Task: estimate the r2SCAN+rVV10 result for P63mc GaN(11-20) on I-4 Cu2ZnSnS4(100).
Answer: separation work 1.03 J/m², shortest film–substrate distance 1.69 Å and interface dipole -0.450 eV

Q: What does r2SCAN+rVV10 with HSE06 band edges give for I41/amd Sn(110) on Pmn21 Cu3PSe4(110) (remark: this method failed a lab check: a barrier's change between two metals on one substrate)?
A: The n-type SBH is 0.568 eV and the p-type SBH is 0.504 eV.

Task: estimate the r2SCAN+rVV10 result for R-3c AlF3(01-12) on Pca21 ZrO2(110).
Answer: separation work 1.13 J/m², shortest film–substrate distance 1.77 Å and interface dipole 1.99 eV

Q: What does DFT-r2SCAN give for AlBa/a-Al2O3 (remark: a learned potential made the glass)?
A: The work function of the separated electrode is 2.28 eV and the ideal work of separation with unrelaxed surfaces is 1.75 J/m².

Task: estimate the r2SCAN+rVV10 with HSE06 band edges result for CaF2(111) on LiF(100).
Answer: band offset VBM(CaF2) − VBM(LiF) -0.148 eV and band offset CBM(CaF2) − CBM(LiF) -2.50 eV

Q: What does r2SCAN+rVV10 give for Fm-3m Ir(111) on P4/mmm MnPt(101)?
A: The separation work is 4.50 J/m², the shortest film–substrate distance is 2.69 Å and the junction contact potential is 0.600 eV.

Task: estimate the a dielectric-dependent hybrid + SOC result for the LaInO3–PbSnO3 heterointerface grown on PbSnO3(001) (remark: this method failed a lab check: barrier for electrons).
Answer: band offset CBM(PbSnO3) − CBM(LaInO3) -1.36 eV

Task: estimate the r2SCAN+rVV10 with HSE06 band edges result for YNi2(111) deposited on LiCl(100), lattice match 2 (remark: this method failed a lab check: a barrier's change between two metals on one substrate).
Answer: n-type SBH 2.58 eV and p-type SBH 5.31 eV

Q: What does DFT-r2SCAN give for CsK2LuNb2O8 (P-3)?
A: The magnetization M is 0.0 μB/atom.

Task: estimate the r2SCAN+rVV10 result for Sc5Si3(0001) on a trigonal La2O3(01-11) substrate, lattice match 2 (remark: this method failed a lab check: work of separation).
Answer: separation work 1.48 J/m²

Task: estimate the r2SCAN+rVV10 with HSE06 band edges result for BaO(100) on MgB7(010).
Answer: band offset VBM(BaO) − VBM(MgB7) -1.58 eV and band offset CBM(BaO) − CBM(MgB7) -0.502 eV

Q: What does r2SCAN+rVV10 give for TiIr3(110) on an AlN(11-20) substrate (remark: this method failed a lab check: work of separation)?
A: The separation work is 2.53 J/m².

Task: estimate the G₀W₀@r2SCAN (with r2SCAN's spin-orbit coupling added) result for Be3Ga8GeSi2B2As16 (P-4, no. 81).
Answer: minimum vertical band gap from one-shot GW with spin-orbit coupling 1.65 eV and calculated difference between the direct and fundamental band gaps (G0W0+SOC) 0.00 eV

Task: estimate the r2SCAN+rVV10 result for ZnSe2(100) on a tetragonal BaTiO3(100) substrate.
Answer: separation work 0.481 J/m², shortest film–substrate distance 2.75 Å and interface dipole -0.228 eV

Task: estimate the r2SCAN+rVV10 with HSE06 band edges result for MgCu2(100) deposited on NaF(100) (remark: this method failed a lab check: a barrier's change between two metals on one substrate).
Answer: n-type SBH 2.23 eV and p-type SBH 6.61 eV

Task: estimate the HSE06 + SOC result for the In0.625Ga0.375As–Al0.5Ga0.5As0.6875Sb0.3125 heterointerface grown on In0.125Al0.875As(001).
Answer: band offset CBM(Al0.5Ga0.5As0.6875Sb0.3125) − CBM(In0.625Ga0.375As) 0.915 eV, band offset VBM(In0.625Ga0.375As) − VBM(Al0.5Ga0.5As0.6875Sb0.3125) -0.0194 eV, calculated band gap of In0.625Ga0.375As 0.583 eV and calculated band gap of Al0.5Ga0.5As0.6875Sb0.3125 1.48 eV

Task: estimate the r2SCAN+rVV10 result for Os(10-11) on an AgCd2GaS4(010) substrate (remark: this method failed a lab check: work of separation).
Answer: separation work 1.97 J/m²

Task: estimate the r2SCAN+rVV10 result for NbGa3(001) on a SrO(100) substrate, lattice match 2.
Answer: shortest film–substrate distance 2.47 Å and interface dipole 3.10 eV

Task: estimate the r2SCAN+rVV10 result for Ru(0001) on a BaHI(001) substrate.
Answer: shortest film–substrate distance 2.73 Å and interface dipole 1.24 eV

Q: What does r2SCAN+rVV10 give for Pm-3m SrTiO3(100) on F-43m ZnTe(100)?
A: The separation work is 0.764 J/m², the shortest film–substrate distance is 1.93 Å and the interface dipole is -2.71 eV.

Task: estimate the r2SCAN+rVV10 result for R-3m Sb(01-15) on Pm-3m BaZrO3(100) (remark: this method failed a lab check: work of separation).
Answer: separation work 0.406 J/m²

Q: What does DFT-PBEsol give for the yttrium osmium germanide YOs4Ge2 (P42/mnm, no. 136)?
A: The volume is 16 Å3/atom.

Task: estimate the r2SCAN+rVV10 with HSE06 band edges result for Ba2MgWO6(100) on YCuS2(100).
Answer: band offset VBM(Ba2MgWO6) − VBM(YCuS2) -3.19 eV and band offset CBM(Ba2MgWO6) − CBM(YCuS2) -1.55 eV

Task: estimate the r2SCAN+rVV10 result for Al(100) on a MgGeAs2(110) substrate (remark: this method failed a lab check: work of separation).
Answer: separation work 1.11 J/m²

Task: estimate the r2SCAN+rVV10 with HSE06 band edges result for ZnSb2O6(100) on TeO3(10-11).
Answer: band offset VBM(ZnSb2O6) − VBM(TeO3) -0.00196 eV and band offset CBM(ZnSb2O6) − CBM(TeO3) -0.336 eV

Q: What does r2SCAN+rVV10 give for HfN(100) on a NiAl(110) substrate?
A: The separation work is 2.36 J/m², the shortest film–substrate distance is 1.99 Å and the junction contact potential is -2.72 eV.

Q: What does HSE06 + SOC give for the In0.5625Al0.0625Ga0.375As–In0.5625Al0.4375P heterointerface grown on InP(001)?
A: The band offset CBM(In0.5625Al0.4375P) − CBM(In0.5625Al0.0625Ga0.375As) is 0.651 eV, the band offset VBM(In0.5625Al0.0625Ga0.375As) − VBM(In0.5625Al0.4375P) is 0.496 eV, the calculated band gap of In0.5625Al0.0625Ga0.375As is 0.691 eV and the calculated band gap of In0.5625Al0.4375P is 1.84 eV.

Q: What does r2SCAN+rVV10 give for Pt(001) on top of corundum-structured Al2O3(01−12)?
A: The metal–substrate distance is 2.05 Å.

Q: What does r2SCAN+rVV10 give for P63/mmc TaS2(0001) on Fm-3m SrS(100) (remark: this method failed a lab check: work of separation)?
A: The separation work is 0.456 J/m².

Task: estimate the r2SCAN+rVV10 result for P42/mnm SnO2(100) on C2/m As2Te3(001).
Answer: separation work 0.318 J/m², shortest film–substrate distance 2.89 Å and interface dipole 1.23 eV

Task: estimate the r2SCAN+rVV10 result for Fe(111) on a Cs2ZrCl6(111) substrate (remark: this method failed a lab check: work of separation).
Answer: separation work 0.583 J/m²

Q: What does r2SCAN+rVV10 give for TaS2(0001) on an Y3Ge5(010) substrate, lattice match 2?
A: The separation work is 1.44 J/m², the shortest film–substrate distance is 2.45 Å and the junction contact potential is 2.54 eV.